Computed values

* hydroxylated wurtzite ZnO(0001) with 5.6 bridging OH per nm², etch step *Zn + *OH + HF(g) + NH3(g) → *Zn-F + H2O(g) + NH3(g) (HF turning OH into H2O, with NH3 as the proton's relay), simulation box with 1.08 nm² in-plane area: r2SCAN+rVV10 (remark: the polar slab has an unscreened field) change in the cell's outward dipole (after the step, with any gaseous product gone, from the surface before the step) -0.79 e Å
* 4H-SiC (P63mc), complex of vanadium substituting for Si and B substituting for C, 4H polytype, charge -1, spin 1/2, on the quasi-cubic site of C and the quasi-cubic site of Si, about Cs symmetry, nucleus: Si with 3 C at 1.90 to 1.92 Å and 1 B at 1.92 Å, 3.21 Å from the atom with the most spin, mean of 2 alike: HSE06 (remark: a mean over unlike nuclei or directions; sensitive to the k-mesh; the isotropic part lacks core polarization) isotropic ²⁹Si hyperfine coupling a -33.1 MHz, axial ²⁹Si hyperfine coupling b (A∥ = a + 2b) -1.63 MHz
* bare GaAs(110), Si atom (in Cl2HSi; bonded to H and 2 Cl, and to As of the surface) of reacted SiHCl3 (split into Cl2HSi (on As) and Cl (on Ga)), coverage 0.74 per nm²: HSE06 ΔSCF on r2SCAN+rVV10 geometries (remark: its lab check passed, but had no case like this; other products may be lower) core-level Si 2p3/2 binding energy (from the vacuum level of the adsorbate-free surface, calibrated to one measured line) 107.10 eV
* thermal ALD of IrAl on Al/Ir-terminated IrAl(110) from Ir(EtCp)(cod), then Al(CH3)2Cl, then H2, doses: 10 Pa for 2 s then 100 Pa for 10 s then 100 Pa for 10 s, with 5 s purges, cod: 1,5-cyclooctadiene: a mean-field microkinetic model on rev-vdW-DF2 (worse than guessing on published processes) (remark: this model missed its lab check; the model has no sink for the precursor's carbon, so any that stays limits growth; saturation is unsure, as dense layers rebuild the surface; no growth of IrAl; that may be false, as this functional puts deposition too far uphill; not yet steady) net Al growth per cycle (200 °C) 0.060 atoms/nm², net Ir growth per cycle (200 °C) 0.018 atoms/nm², net Al growth per cycle (300 °C) 0.068 atoms/nm²
* α-quartz SiO2(10-10) with 7.6 vicinal silanols per nm², Si atom (in SiH3; bonded to 3 H, and to O of the surface) of the adsorbed product of the step O-H* + SiH3(NiPr2) → O-SiH3* + HNiPr2, coverage 0.76 per nm²: r2SCAN ΔSCF on r2SCAN+rVV10 geometries (remark: its lab check passed, but had no case like this; the product may have lower forms) core-level Si 2p3/2 binding energy (from the vacuum level of the adsorbate-free surface, calibrated to one measured line) 107.41 eV, core-level Si 2p3/2 binding-energy shift (relative to the substrate's own line) -1.38 eV, initial-state part of the Si 2p3/2 shift (relative to the substrate's own line) -1.45 eV, final-state (screening) part of the Si 2p3/2 shift (relative to the substrate's own line) 0.07 eV
* a Ge dangling bond (backed by two Si and one Ge) near the interface of SiO2 on relaxed Si0.25Ge0.75(001), 0.9 Å into the Si0.25Ge0.75 from interface 1, total charge 0, reaction: Ge-H → bare Ge + H on a nearby anion: HISS + transition-state theory with a kT/h prefactor (remark: one path at one site in one model; the same calculation in HSE06 missed its lab check) log10 of the zero-point-corrected forward rate per second (at 125 °C) -16.4, log10 of the zero-point-corrected forward rate per second (at 400 °C) -4.2
* CH3N(CH3)CH2CH2NCH2* → CH3N(CH3)CH2CH2N* + CH2* on Co/Si-terminated CoSi2(110): optB88-vdW//rev-vdW-DF2 (remark: the same calculation in rev-vdW-DF2 missed its lab check) activation barrier from the adsorbed reactant 0.85 eV, energy of the transition state relative to the gas-phase reactant -1.85 eV
* Si_Hf near the a-HfO2/a-In3GaZn2O8 interface, 6-coordinated site (all O) in amorphous In3GaZn2O8, 0.2 Å away from interface 1: HSE06 (remark: one site in one model; includes a wider rearrangement of the stack; involves a charge at which the stack's own anions bond to each other; not converged with the cell's size; this method missed its lab check) effective correlation energy U (charge +1) -1.13 eV
* monoclinic ZrO2 (P21/c), Co_Zr, charge -2, spin 3/2, about C1 symmetry, nucleus: O with 3 Zr at 2.11 to 2.21 Å and 1 Co at 2.23 Å, 2.23 Å from the atom with the most spin: DD-PBE0 on HSE06 geometries isotropic ¹⁷O hyperfine coupling a -9.47 MHz, axial ¹⁷O hyperfine coupling b (A∥ = a + 2b) -2.02 MHz, quadrupole coupling eQVzz/h of ¹⁷O -0.72 MHz, net spin on the atom (in its Voronoi cell) 0.025 electrons
* gas-phase dissociative electron attachment e⁻ + TiF3(NMe2) → TiF2(NMe2)⁻ + F: CCSD(T)//ωB97X-D3(BJ) (remark: not checked against measurements; some of this molecule's thresholds have a large triples correction; a ground state's spin is unsure) thermochemical threshold energy at 0 K 5.53 eV
* bare Cu(111), surface Cu atom (bonded to 9 Cu, and to O of the adsorbate; 0.1 Å above the adsorbate-free surface's top heavy atom; one of 3 alike) beside intact adsorbed Ge(OMe)4, coverage 1.14 per nm²: r2SCAN ΔSCF on r2SCAN+rVV10 geometries (remark: its lab check passed, but had no case like this; at best metastable, as a reacted form is lower) core-level Cu 2p3/2 binding energy (from the Fermi level, calibrated to one measured line) 932.38 eV, core-level Cu 2p3/2 binding-energy shift (relative to the substrate's own line) -0.43 eV, initial-state part of the Cu 2p3/2 shift (relative to the substrate's own line) -0.33 eV, final-state (screening) part of the Cu 2p3/2 shift (relative to the substrate's own line) -0.10 eV
* Co(CO)3(NO) adsorbed on Al/Co-terminated CoAl(110) precovered with 2.2 CH3CH(CH2)CH3 per nm², 0.91 nm² cell: rev-vdW-DF2 (remark: this method missed its lab check on clean surfaces; an adsorbed state may be short-lived; it may split as it lands) adsorption energy (negative if bound) -2.90 eV
* cubic HfC (Fm-3m), vacancy-mediated migration of Sn, C sublattice, paired with V_C, rich limits at the elemental references or the onset of spontaneous vacancy formation, other compounds not considered: r2SCAN (remark: this method missed its lab check; diffusion in real samples may be far faster) activation energy of diffusion with equilibrium vacancies (Hf-rich) 3.48 eV, activation energy of diffusion with equilibrium vacancies (C-rich) 4.93 eV
* gaseous Te(tBu)2, name: bis(tert-butyl)tellurium: binary-encounter-Bethe (BEB) theory on G0W0 levels//ωB97X-D3(BJ) (remark: not checked against measurements) electron energy at the peak of the ionization cross section 66 eV
* amorphous Ga-Zn mixed oxide with a molar Ga-to-Zn ratio of 1:2, Zn atom (bonded to 4 O; 2.98 Å from the defect) at interstitial H (charge +1; as a hydroxyl; nearest metals Zn at 2.3 Å, Zn at 2.4 Å, Ga at 2.5 Å, Zn at 2.8 Å and Zn at 3.0 Å): HSE06 on r2SCAN geometries (remark: such values missed their lab check; a learned potential made the glass; the sign means little, as η is near 1) quadrupole coupling C_Q of ⁶⁷Zn 26.6 MHz
* Ru(0001), with a quarter layer of O in hcp hollows (2×2), band of the skeletal bend at N bonded to two C and two Ru (mixed with the motion of the slab's own bonds; the 3rd highest in wavenumber of 3 such; one mode per cell) at the reacting site after the step Ti(NMe2)4 → Ti(NMe2)3* + NMe2*, 1.0 nm² cell: PBEsol (remark: not checked against measurements; the product may have lower forms) infrared intensity (per cell, field normal to the surface) 0.3 km/mol
* hydrogen-passivated Si0.5Ge0.5(100)-2×1 surface with a single H bonded to every dimer atom, etch step (*GeH)(*Si)2Si(OH) + H2O(g) → (*Si)2Si(OH)2 + *GeH2 (H2O breaking the Si-Ge dimer bond), attack on the 2.47 Å bond of Si, initial distances to O, Si, Si and Ge of 1.66, 2.35, 2.36 and 2.47 Å respectively, 1.22 nm² slab cell: transition-state theory on HSE06-D3(BJ)//r2SCAN+rVV10 (remark: r2SCAN+rVV10 missed its lab check on barriers; one random arrangement of the alloy) log10 of the rate constant of crossing the barrier in s⁻¹ (from the adsorbed state, 25 °C) -9.0, log10 of the rate constant of crossing the barrier in s⁻¹ (from the adsorbed state, 250 °C) -0.3, log10 of the rate constant of crossing the barrier in s⁻¹ (from the adsorbed state, 600 °C) 4.3
* WCl5 adsorbate on Si(111) with a complete Si–Cl termination layer, 0.87 intact molecules per nm²: ωB97M-V//r2SCAN+rVV10 (remark: not checked against measurements) adsorption energy (negative if bound) -0.42 eV
* AlI3 adsorbed on Al-terminated D023-ZrAl3(110): rev-vdW-DF2 (remark: this method missed its lab check on binding energies; some starts fell apart, so it may be short-lived) harmonic free energy of adsorption at 10 Pa (200 °C) -1.22 eV, harmonic free energy of adsorption at 10 Pa (300 °C) -0.95 eV, harmonic free energy of adsorption at 10 Pa (400 °C) -0.69 eV
* a-InGaZnO4 model prepared by cooling at 3 K/ps, O atom (bonded to 2 In, 1 Ga and 1 Zn; 2.69 Å from the defect) at an O vacancy with one H 2.3 Å away (charge -1; as H on metal; the missing O was bonded to 2 In and 1 Ga; the metals nearest to the vacant site are Ga at 1.4 Å, In at 1.8 Å, In at 2.2 Å, Ga at 3.3 Å and Zn at 3.5 Å): r2SCAN (remark: not checked against measurements; a learned potential made the glass; metals trap two of the electrons, and in HSE06 such forms are almost never as stable as charge +1; without the cell's charged background, about 0.2 eV higher per unit of positive charge; with the core hole its sign may differ) initial-state O 1s binding-energy shift (relative to its element's mean in the defect-free film) -0.38 eV, initial-state O 1s binding-energy shift (relative to the same atom without the defect) -0.35 eV
* bare Pt(111), ordered monolayer of the phosphonic acid C8H19O3P (R-PO(OH)2 → RPO3H* + ½ H2, R = octyl), 3.75 molecules per nm², 1 per cell: rev-vdW-DF2 (remark: this kind of calculation missed its lab check) monolayer thickness (from the uncoated surface's top atom to the molecules', not counting H) 9.7 Å
* tetragonal HfSiO4 (I41/amd), (V_Si + P_Si) complex, charge -3, atom: P with 4 O at 1.53 to 1.54 Å, part of the defect: PBEsol ΔSCF on r2SCAN geometries (remark: such values missed their lab check, which had only other elements) core-level P 2p binding-energy shift (relative to P on Si's site at charge +1) -1.00 eV
* AlN, (S_N + Mg_Al) complex, ground-state configuration in each charge state: HSE06 (remark: not checked against measurements) change in formation energy at a hydrostatic volume change of -1.5% (charge +1, Fermi level at the valence band top) 326 meV, change in formation energy at a hydrostatic volume change of +1.5% (charge +1, Fermi level at the valence band top) -320 meV, change in formation energy at -2% biaxial strain in the (001) plane (charge +1, Fermi level at the valence band top) 587 meV, change in formation energy at +2% biaxial strain in the (001) plane (charge +1, Fermi level at the valence band top) -605 meV, change in formation energy at -1% strain under uniaxial stress along [100] in the most favourable orientation (charge +1, Fermi level at the valence band top) 90 meV, change in formation energy at +1% strain under uniaxial stress along [100] in the most favourable orientation (charge +1, Fermi level at the valence band top) -118 meV
* layered hexagonal Al0.75Sc0.25N with Hf donors on 6.25% of the cation sublattice and compensating metal-site vacancies on 2.08% of it, flat layers imposed, 0% biaxial strain relative to the wurtzite phase's (0001) plane, one Al32Sc12Hf3N48 SQS cell: PBEsol (remark: not checked against measurements) lattice constant a 3.282 Å, lattice constant c 4.471 Å